DFT results

- ordered Ta₀.₅Nb₀.₅C (P-6m2): DFT (PBEsol) elastic constant C13 152.4 GPa, elastic constant C33 739.8 GPa, elastic constant C44 65.96 GPa
- TaSTe (I-4m2), (001) face, 10.4 Å thick layer: r2SCAN meta-GGA electron work function 4.8 eV
- ordered In₀.₅Ga₀.₅Te (R-3m), (11-20) face, 8.4 Å thick layer: DFT (PBEsol) surface energy 0.3 J/m2
- ordered Mg₀.₂₅Zn₀.₇₅O (Pmm2), neutral V_O center (next to 2 Mg and 2 Zn), 32-atom host supercell, chemical potentials taken from the elemental phases: DFT (PBE) E_form 4.7 eV
- In3P2As (I-4m2): HSE06@PBE theoretical energy gap 1.0 eV
- TaWO4 (I41md), (110) surface, 7.4 Å film: DFT (PBEsol) electron work function 4.9 eV
- MgZn₂O₃ (R3), Cu_Zn center (site 2 of 2), substituted fraction x = 1/8: r2SCAN meta-GGA substitution energy E_sub 2.6 eV
- IrPt2Ni5Si8 (Pm), neutral Pt-on-Ni antisite (site 2 of 5), 32-atom cell: DFT (PBEsol) mean outward displacement of first-shell atoms from the defect site 0.068 Å, largest displacement magnitude among host-lattice atoms 0.169 Å
- V2O5 (Pnma), neutral V vacancy (5-fold site), 28-atom cell: DFT (PBE) largest displacement magnitude among host-lattice atoms 1.557 Å
- Ni₂Cu₅ (C2/m), (100) face, 8.2 Å thick layer: MEAM (force field) surface energy 1.4 J/m2
- GaHg (P2₁3): PET-MAD-S 1.6 (machine-learned potential) formation energy per atom 0.2 eV atom⁻¹
- HfTiSi3Ge (Cm), neutral Ti vacancy (site 2 of 2), 24-atom cell: r2SCAN meta-GGA mean outward displacement of first-shell atoms from the defect site -0.073 Å, largest displacement magnitude among host-lattice atoms 0.106 Å
- delta-Ni₂Al₃ (P-3m1): DFT (PBE) cell length a 4.036 Å, c 4.919 Å, theoretical density 4.746 g cm⁻³, nearest-neighbor distance averaged over all atoms 2.446 Å, separation of the closest pair of atoms 2.440 Å; vs lab value: a = 4.036, c = 4.9 Å (Ni2Al3 type), density 4.9 g/cm³
- ordered Sn₀.₅Si₀.₅O₂ (C222₁): HSE06@PBE theoretical smallest valence-to-conduction band gap at the same k-point 4.736 eV
- SiSn (R3m), Ga substituting for Si (next to 3 Si and 1 Sn), 25% Ga: DFT (PBEsol) density of states within about 0.4 eV of the Fermi energy 0.245 states/eV per atom
- ordered Ge₀.₅Si₀.₅O₂ (Cmmm), (100) face, 6.1 Å thick layer: PBE+D3(BJ) E_vac − E_CBM 4.9 eV
- ordered W₀.₅Mo₀.₅N (P6₃/mmc): DFT (PBE) density of states within about 0.4 eV of the Fermi energy 0.382 states/eV per atom
- SiGe (Pmma), (001) surface, 22.0 Å film, hydrogen-capped: MS2 E_vac − E_CBM 3.8 eV
- B1 ScSb, (001) face, 14.7 Å thick layer: DFT (PBE) nearest-neighbor distance averaged over all atoms 2.898 Å, film thickness measured between the outermost atomic centers 12.03 Å, separation of the closest pair of atoms 2.839 Å
- Cd₅HgS₃Te₃ (P3m1), Bi_Te center (site 2 of 3), substituted fraction x = 1/9: PET-OMat-S (machine-learned potential) substitution energy E_sub 1.8 eV
- GaAlPN (Pmm2), neutral Alᵢ center, 32-site supercell: DFT (PBEsol) density of states within about 0.4 eV of the Fermi energy 0.112 states/eV per atom
- VCoCu (I4mm), (100) face, 7.5 Å thick layer: DFT-LDA theoretical energy gap 0.0 eV
- FePtNi₂ (Imma), (110) face, 8.5 Å thick layer: BLYP density of states within about 0.2 eV of the Fermi energy 0.823 states/eV per atom, spin polarization around the Fermi energy -62.21 %, largest on-site spin moment 3.075 Bohr magnetons
- CoPdNi, slab model of the (11-20) surface, film thickness ~8 Å: r2SCAN meta-GGA magnetic moment per atom 1.0 Bohr magnetons per atom